r²SCAN+rVV10 run on In2Mg2Ba (space group I4/mmm, tetragonal) finished: net magnetic moment μ = 0.00 μB per atom
DFT-HSE06 run on PdLi2H2 (space group I4/mmm, tetragonal) finished: net magnetic moment μ = 0.00 μB per atom
r²SCAN+rVV10 run on InSrI (space group P-3m1, trigonal) finished: net magnetic moment μ = 0.00 μB per atom
r²SCAN+rVV10 run on InSeCl (space group R3m, rhombohedral) finished: net magnetic moment μ = 0.00 μB per atom
r²SCAN+rVV10 run on Ti2SrBaO6 (space group Pmm2, orthorhombic) finished: net magnetic moment μ = 0.00 μB per atom
DFT-r2SCAN run on V12P7 (space group P-6, hexagonal) finished: net magnetic moment μ = 0.00 μB per atom
r²SCAN+rVV10 run on Cr2GaN (space group P63/mmc) finished: net magnetic moment μ = 0.00 μB per atom
r²SCAN+rVV10 run on half-Heusler RuZrTe finished: net magnetic moment μ = 0.00 μB per atom
DFT-PBEsol run on γ-TiCu (space group P4/nmm) finished: net magnetic moment μ = 0.00 μB per atom
DFT-r2SCAN run on Au4Ho (space group I4/m, tetragonal) (remark: 4f moments left out) finished: net magnetic moment μ = 0.00 μB per atom
r²SCAN+rVV10 run on β-KTe (space group P63/mmc) finished: net magnetic moment μ = 0.00 μB per atom
DFT-r2SCAN run on AlGaLi (space group I41/amd, tetragonal) finished: net magnetic moment μ = 0.00 μB per atom
DFT-r2SCAN run on Rh2TbP2 (space group P4/nmm, tetragonal) (remark: 4f moments left out) finished: net magnetic moment μ = 0.00 μB per atom
DFT-r2SCAN run on ThNi2Zn3 (space group P6/mmm) finished: net magnetic moment μ = 0.00 μB per atom
r²SCAN+rVV10 run on Al2SnO7B2 (space group R-3, rhombohedral) finished: net magnetic moment μ = 0.00 μB per atom
DFT-r2SCAN run on PdKSb (space group Cmcm, orthorhombic) finished: net magnetic moment μ = 0.00 μB per atom
DFT-HSE06 run on KHgBr (space group P4/nmm) finished: net magnetic moment μ = 0.00 μB per atom
DFT-r2SCAN run on Ga2ZnP4 (space group C2/c, monoclinic) finished: net magnetic moment μ = 0.00 μB per atom
r²SCAN+rVV10 run on AlCsH4 (space group I41/amd, tetragonal) finished: net magnetic moment μ = 0.00 μB per atom
r²SCAN+rVV10 run on Cu2Ba2I (space group P-6m2, hexagonal) finished: net magnetic moment μ = 0.00 μB per atom
DFT-r2SCAN run on Al2MgGe3 (space group P2/m, monoclinic) finished: net magnetic moment μ = 0.00 μB per atom
DFT-r2SCAN run on Nb3TaNd4O16 (space group P2, monoclinic) (remark: 4f moments left out) finished: net magnetic moment μ = 0.00 μB per atom
DFT-r2SCAN run on NaZrO5P (space group C2/c, monoclinic) finished: net magnetic moment μ = 0.00 μB per atom
DFT (LDA) run on BaSiN2 (space group Cmce) finished: net magnetic moment μ = 0.00 μB per atom
DFT-r2SCAN run on Ba3TiO4(O2) (space group P4/mmm) finished: net magnetic moment μ = 0.00 μB per atom
rev-vdW-DF2 run on ZrGeTe (space group P4/nmm, tetragonal) finished: net magnetic moment μ = 0.00 μB per atom
DFT-r2SCAN run on Rh4GeP (space group P4/mmm) finished: net magnetic moment μ = 0.00 μB per atom
DFT-r2SCAN run on In7Hg4 (space group P4/mmm, tetragonal) finished: net magnetic moment μ = 0.00 μB per atom
r²SCAN+rVV10 run on CaIn4I6 (space group P4/mnc) finished: net magnetic moment μ = 0.00 μB per atom
r²SCAN+D4 run on AlOCl (space group Pca21) finished: net magnetic moment μ = 0.00 μB per atom
r²SCAN+D4 run on BiSbCl2 (space group C2/m, monoclinic) finished: net magnetic moment μ = 0.00 μB per atom
DFT-r2SCAN run on BePt (space group Pm-3m, cubic) finished: net magnetic moment μ = 0.00 μB per atom